Computed values

| compound | space group | system | functional | result | observed |
|---|---|---|---|---|---|
| rhombohedral InGaO₃ | #161 | +1.6% uniaxial strain along [11-20], other dimensions held | HSE06@PBE | calculated smallest valence-to-conduction band gap at the same k-point 3.229 eV | unstrained InGaO3 (β-Ga2O3 type, C2/m): band gap 3.3 eV (approximate) |
| trigonal Se | - | at 2 GPa | PBE+D3 | lowest Γ-point phonon frequency excluding acoustic modes (imaginary reported as negative) 135.4 cm⁻¹ | - |
| monoclinic RuCoPt₂Si₈ | #10 | at 2.5 GPa | PBE | lattice constant a 6.905 Å; cell length b 3.914 Å; c-axis lattice parameter 7.032 Å; density 7.201 g/cc; mean nearest-neighbour (NN) spacing 2.363 Å; avg. NN distance at the Pt site (8 neighbors) 2.498 Å | - |
| orthorhombic HfSnO₄ | #65 | -0.75% biaxial strain in the (001) plane | HSE06@PBE | calculated smallest valence-to-conduction band gap at the same k-point 4.248 eV | - |
| Y3InAlN5 | Cm | - | PBE | reciprocal of the direction-averaged inverse hole effective mass 1.014 m₀ | - |
| orthorhombic Sc₂NbO₅ | #36 | - | MACE-MPA-0 (machine-learned potential) | ΔHf -3.28 eV atom⁻¹ | - |
| tetragonal BaPbSn₂O₆ | #123 | +1% uniaxial strain along [001] | GW (G₀W₀@PBE) | calculated electronic band gap 2.27 eV | - |
| MgZn3Cd2O6 | Cm | +2% biaxial strain in the (100) plane | HSE06@PBE | calculated electronic band gap 2.03 eV | - |